Calculated properties

| formula | case | method | remark | enthalpy minus the summed enthalpies of the isolated reactants, all at 298 K [kJ/mol] |
|---|---|---|---|---|
| product complex of the gas-phase ligand exchange Ti(N(CH3)2)4 + Si2H6 → TiH(N(CH3)2)3 + CH3N(CH3)SiH2SiH3 | singlet state | PBE0-D3(BJ)//ωB97X-D3(BJ) | not checked against measurements | 19.1 |
| reactant complex of the gas-phase reaction Ru(C2H5)Cp(CO)2 + HOSiH2OSiH2OH → Ru(OSiH2OSiH2OH)Cp(CO)2 + C2H6 | singlet; second reactant: a molecular model of a pair of neighbouring silanols; surface modeled: silica | ωB97M-V//ωB97X-D3(BJ) | not checked against measurements | -29.1 |